Calculated properties

With DFT-LDA, we obtain for Zn5HgS6 (space group P1) a CBM effective mass of 0.13 m0.
Calculations on P2O5 (space group P63/mmc, hexagonal) with rev-vdW-DF2 yield a CBM effective mass of 0.50 m0.
Calculations on CaTiIrGa (space group F-43m, cubic) with DFT-LDA yield a CBM effective mass of 0.97 m0.
With r2SCAN+D3(BJ), we obtain for C11H15CuCl2N2O2 (space group P1, triclinic) (at 2 GPa) (remark: doubtful) a CBM effective mass of 4.22 m0.
With rev-vdW-DF2, we obtain for AsSeCl (space group P21/m) a CBM effective mass of 0.29 m0.
Calculations on Mg2Al2Se5 (space group P-3m1, trigonal) (+1.5% shear strain between [1-100] and [0001]) with r2SCAN+D3(BJ) yield a CBM effective mass of 0.21 m0.
Calculations on C3Si3N8 (space group P-6) with DFT (PBEsol) yield a CBM effective mass of 0.49 m0.
With DFT (PBEsol), we obtain for Na2H4GaO4Cl (space group P4/nmm, tetragonal) a CBM effective mass of 0.44 m0.
Calculations on Sc2SSeTe (space group Pm, monoclinic) with HSE06+D3(BJ) yield a CBM effective mass of 0.42 m0.
Calculations on HgBeS2 (space group R3m, rhombohedral) with PBEsol+D3(BJ) yield a CBM effective mass of 0.14 m0.
With LAK, we obtain for Pb2ScBiO6 (space group Fm-3m, cubic) a CBM effective mass of 0.46 m0.
With r2SCAN meta-GGA, we obtain for CsMg2Zn2As3 (space group Pmmm, orthorhombic) a CBM effective mass of 0.17 m0.
With DFT-LDA, we obtain for K2SnHfSe4 (space group Imma, orthorhombic) (remark: doubtful) a CBM effective mass of 0.52 m0.
Calculations on CsRbSrH4 (space group Cmcm, orthorhombic) with AM05 yield a CBM effective mass of 0.72 m0.
With DFT (PBEsol), we obtain for GaAl4P4As (space group R3m, rhombohedral) (+1.2% shear strain between [0001] and [11-20]) (remark: doubtful) a CBM effective mass of 0.33 m0.
With r2SCAN+D3(BJ), we obtain for CCl2F2 (space group Fdd2, orthorhombic) a CBM effective mass of 2.54 m0.
With rMGGAC, we obtain for NO2 (space group P21/c, monoclinic) (remark: doubtful) a CBM effective mass of 4.40 m0.
With MS1, we obtain for Hf2TiSiO8 (space group P2/m, monoclinic) (remark: doubtful) a CBM effective mass of 1.27 m0.
With DFT (PBEsol), we obtain for RbMgCuTe2 (space group I-4m2) (+2% uniaxial strain along [110]) a CBM effective mass of 0.16 m0.
Calculations on NaHCl2 (space group Pnnm, orthorhombic) with vdW-DF-cx yield a CBM effective mass of 0.43 m0.
With HSE06 hybrid DFT, we obtain for RbLiGeF6 (space group P312, trigonal) a CBM effective mass of 0.63 m0.
Calculations on Mg2HgSSe2 (space group Cmc21) (on the lattice of Cd2HgSSe2) with r2SCAN meta-GGA yield a CBM effective mass of 0.21 m0.
In the lab, Nb2O5 (α) shows an electron mass of 4 m_e (oxygen-deficient, n-type, Seebeck effect). Calculations on N-Nb2O5 (-1.2% biaxial strain in the (001) plane) with r2SCAN meta-GGA yield a CBM effective mass of 0.72 m0.
With HSE06 hybrid DFT, we obtain for Li2GeBr4 (space group I4/mmm, tetragonal) a CBM effective mass of 0.20 m0.
Calculations on BaLaCuS2Se (space group Cmcm, orthorhombic) with r2SCAN meta-GGA yield a CBM effective mass of 0.71 m0.
With DFT-LDA, we obtain for CsKTeSe (space group P3m1, trigonal) (+2.4% uniaxial strain along [11-20]) (remark: doubtful: it relaxed to a cell whose proportions differ from the given one's by over 8%) a CBM effective mass of 0.21 m0.
Calculations on GaAl3BP5 (space group R3m, rhombohedral) (+0.5% biaxial strain in the (10-10) plane) with DFT (PBEsol) yield a CBM effective mass of 0.21 m0.
Calculations on Rb2PbHfSe4 (space group P1, triclinic) with DFT (PBEsol) (remark: doubtful) yield a CBM effective mass of 0.57 m0.
With SG4, we obtain for InGa4P2As3 (space group Imm2) (-3% uniaxial strain along [010]) a CBM effective mass of 0.05 m0.
With r2SCAN meta-GGA, we obtain for K2Mg2SbBi (space group P4mm, tetragonal) a CBM effective mass of 0.13 m0.
With PBEsol+D3(BJ), we obtain for ZnSiPBi (space group Cc, monoclinic) a CBM effective mass of 0.36 m0.
Calculations on anticotunnite Li2O (+1.5% biaxial strain in the (100) plane) with r2SCAN meta-GGA yield a CBM effective mass of 0.84 m0.